{"formula": "gadolinium aluminum oxide (Gd3AlO6)", "sg": "No. 36", "xc": "r2SCAN shifted to the HSE06 gap", "real part of the refractive index for E ∥ a at 589 nm": 1.95, "index of refraction along b at a wavelength of 589 nm": 1.93, "refractive index along the c axis at 589 nm": 1.95}